DFT results

Compound & Symmetry & Method & Remark & Result \\
\hline
PrRh2B2C & I4/mmm & r²SCAN & - & Re(ε) at 633 nm 4.4; imaginary part of the dielectric function at 633 nm 17 \\
La2SnBi5 & Cmmm & r2SCAN+rVV10 & - & V_zz at the La nucleus 0.93 ×10²¹ V/m²; η of the EFG at La 0.33; La quadrupolar coupling constant C_Q (absolute value) 4.65 MHz; highest nuclear quadrupole resonance frequency of lanthanum 0.986 MHz; V_zz at the Sn nucleus 18.7 ×10²¹ V/m²; η of the EFG at Sn 0.01 \\
Zr3Nb2Ga3 & P6_3/mcm & r²SCAN & - & Nb quadrupolar coupling constant C_Q (absolute value) 17.4 MHz; highest nuclear quadrupole resonance frequency of niobium 2.90 MHz; V_zz at the Ga nucleus 4.72 ×10²¹ V/m²; η of the EFG at Ga 0.49; Ga quadrupolar coupling constant C_Q (absolute value) 19.5 MHz; highest nuclear quadrupole resonance frequency of gallium 10.1 MHz \\
Cs2Bi2PaTe6 & C2/m & r2SCAN+rVV10 shifted to the HSE06 gap & - & RI (λ = 589 nm, ⊥ ab plane) 2.60; n (λ = 589 nm, E at 4° to a) 3.00; n(589 nm, E nearly ⊥ ac) 3.02 \\
Cd4MnS5 & R3m & r2SCAN+rVV10 & - & ⟨V_Bader⟩(Cd) 20.3 Å³; ⟨V_Bader⟩(Mn) 14.6 Å³; ⟨V_Bader⟩(S) 29.4 Å³ \\
CaZrPt2 & P4/mmm & r²SCAN & - & shortest Zr–Pt distance 2.81 Å; shortest Ca–Pt distance 3.18 Å \\
Cs2UO2Se2 & C2/m & r2SCAN+rVV10 & - & hole effective mass at 19 degrees from the crystallographic a direction 2.2 m0; hole eff. mass (b direction) 4.4 m0; effective mass of holes at 19° to the ab-plane normal 5.3 m0 \\
Ca4NTe2 & I4/mmm & r2SCAN+rVV10 & - & second-order elastic constant C11 86.5 GPa; second-order elastic constant C12 20.5 GPa; second-order elastic constant C13 30.3 GPa; second-order elastic constant C33 106 GPa; second-order elastic constant C44 16.3 GPa; second-order elastic constant C66 32.4 GPa \\
NaPuCl4 & P4/mmm & r2SCAN+U & - & shortest Pu–Cl distance 2.88 Å; shortest Na–Cl distance 2.96 Å \\
Ca3La3Pt4 & Amm2 & r²SCAN & metallic, and in good metals electrons carry most of the heat & Pugh's ratio B/G 3.24; P-wave velocity V_P 3.31 km s⁻¹; sound velocity v_T (shear mode) 1.55 km s⁻¹; average sound velocity 1.74 km s⁻¹; Debye temperature 175 K; κ_ph,min 0.40 W/mK \\
LaYCo2Ge4 & Amm2 & r²SCAN & - & shear modulus of elasticity 49.9 GPa; E 129 GPa; Poisson's ratio ν 0.29; ρ 7.16 g/cc; hydrostatic bulk modulus 102 GPa; universal anisotropy index (5G_V/G_R + K_V/K_R − 6) 0.14 \\
GaMo4Se4S4 & F-43m & r²SCAN & - & V_zz at the Ga nucleus 0.57 ×10²¹ V/m²; η of the EFG at Ga 0.28; Ga quadrupolar coupling constant C_Q (absolute value) 2.34 MHz; highest nuclear quadrupole resonance frequency of gallium 1.18 MHz; V_zz at the Mo nucleus -2.87 ×10²¹ V/m²; η of the EFG at Mo 0.50 \\
Y4ZrAs5 & I4/m & r²SCAN & - & intensity reflection coefficient at 450 nm 39 %; intensity reflection coefficient at 550 nm 39 %; intensity reflection coefficient at 633 nm 37 %; intensity reflection coefficient at 650 nm 37 % \\
SrCaCoF6 & P-31c & r2SCAN+U & - & shear modulus of elasticity 23.8 GPa; E 63.7 GPa; Poisson's ratio ν 0.34; ρ 3.57 g/cc; hydrostatic bulk modulus 61.7 GPa; universal anisotropy index (5G_V/G_R + K_V/K_R − 6) 1.5 \\
C6H4MoN6O8Zn2 & I-42m & r2SCAN+rVV10 & - & average volume per atom 16.0 Å3/atom \\
Zr2C & Pnma & r²SCAN & - & shortest Zr–C distance 2.29 Å \\